Computed values

When cubic ScPdPtSn (space group F4̄3m, #216) is calculated with DFT-LDA (remark: doubtful: it includes the strain energy of another functional's geometry), the energy of formation is -0.93 eV/atom.
We ran PET-MAD-S 1.6 (machine-learned potential) on Ba2Cd2In (space group Immm) and found that its energy of formation is -0.44 eV/atom.
When rhombohedral InBiTe₂ (space group R3̄m, #166) is calculated with r2SCAN meta-GGA, the energy of formation is -0.29 eV/atom.
We ran HSE06+D3(BJ) on ScOBr (space group Imma) and found that its energy of formation is -2.96 eV/atom.
We ran RPA@r2SCAN on L12 TiNi₃ (space group Pm3̄m, #221) and found that its energy of formation is -0.42 eV/atom. In the lab, TiNi3 (P63/mmc) shows a formation enthalpy of -140.3 kJ/mol.
We ran GGA-PBEsol on trigonal Ga₃Al₃N₂Sb₄ (space group P3m1, #156) and found that its energy of formation is 0.15 eV/atom.
We ran SevenNet-l3i5 (machine-learned potential) on rhombohedral BaMgCu₂ (space group R3m, #160) and found that its energy of formation is -0.07 eV/atom.
When tetragonal Hf₃TaC₂N₂ (space group P4/mmm, #123) is calculated with r2SCAN+SOC, the energy of formation is -1.42 eV/atom.
When trigonal TaTiSiC₃ (space group P3m1, #156) is calculated with MACE-MPA-0 (machine-learned potential), the energy of formation is -0.10 eV/atom.
When orthorhombic Ba₂Zn₄AlGaSn₂ (space group Amm2, #38) is calculated with DFT-LDA (remark: doubtful: it includes the strain energy of another functional's geometry), the energy of formation is -0.38 eV/atom.
When trigonal HgCuSe₂ (space group P3m1, #156) is calculated with DFT-LDA (remark: doubtful: it includes the strain energy of another functional's geometry), the energy of formation is -0.06 eV/atom.
We ran r2SCAN+D4 on orthorhombic In₄AlPAs₄ (space group Imm2, #44) and found that its energy of formation is -0.41 eV/atom.
When Cu2ZnY2Se5 (space group Cm) is calculated with AM05 (remark: doubtful: it includes the strain energy of another functional's geometry), the energy of formation is -0.89 eV/atom.
We ran PBEsol+SOC on rhombohedral Rb₂Na₂HgAs₂ (space group R3̄m, #166) and found that its energy of formation is -0.37 eV/atom.
We ran PET-MAD-S 1.6 (machine-learned potential) on tetragonal CuHg₂AlTe₄ (space group I4̄, #82) and found that its energy of formation is -0.32 eV/atom.
When tetragonal Nb₃Pd (space group P4/mmm, #123) is calculated with BEEF-vdW, the energy of formation is -0.08 eV/atom.
We ran GGA-PBEsol on orthorhombic InGa₃As₂Sb₂ (space group Amm2, #38) and found that its energy of formation is -0.15 eV/atom.
We ran GGA-PBEsol on tetragonal SrRh₂SiAs (space group I4mm, #107) and found that its energy of formation is -0.90 eV/atom.
When GeSi8C (space group R3m) is calculated with vdW-DF3-opt2, the energy of formation is 0.19 eV/atom.
We ran r2SCAN meta-GGA on tetragonal CoNiSn₄ (space group P4/mmm, #123) and found that its energy of formation is -0.06 eV/atom.
When orthorhombic Hf₃TiZr₄N₂ (space group Fmmm, #69) is calculated with GGA-PBEsol, the energy of formation is -0.78 eV/atom.
When triclinic Li₂ZnSnS₃Se (space group P1, #1) is calculated with HSE06 hybrid DFT, the energy of formation is -1.00 eV/atom.
We ran HSE06 hybrid DFT on Mg3BeSe4 (space group P-43m) (remark: doubtful: it includes the strain energy of another functional's geometry) and found that its energy of formation is -1.25 eV/atom.
We ran PET-MAD-S 1.6 (machine-learned potential) on orthorhombic HfTi₃Zr₄N₂ (space group Fmmm, #69) and found that its energy of formation is -0.75 eV/atom.
We ran DFT-LDA on tetragonal CuAl₃As₂Te₂ (space group P4̄m2, #115) and found that its energy of formation is -0.38 eV/atom.
We ran HSE06 hybrid DFT on hexagonal LaSH (space group P6̄m2, #187) (remark: doubtful: it includes the strain energy of another functional's geometry) and found that its energy of formation is -1.75 eV/atom.
When rhombohedral Mn₃Fe₅ (space group R32, #155) is calculated with r2SCAN meta-GGA, the energy of formation is 0.23 eV/atom.
When monoclinic AlGa (space group Cm, #8) is calculated with PET-OMAD-S (machine-learned potential), the energy of formation is 0.14 eV/atom.
When monoclinic InAl₃P₂As₂ (space group Cm, #8) is calculated with SOGGA (remark: doubtful: it includes the strain energy of another functional's geometry), the energy of formation is -0.34 eV/atom.
When trigonal Sn₂C₉Si (space group P3m1, #156) is calculated with r2SCAN meta-GGA, the energy of formation is 1.05 eV/atom.
We ran DFT-LDA on trigonal Cd₂B (space group P3̄m1, #164) and found that its energy of formation is 0.30 eV/atom.
When D1a WNi₄ is calculated with vdW-DF-C09 (remark: doubtful: it includes the strain energy of another functional's geometry), the energy of formation is -0.14 eV/atom.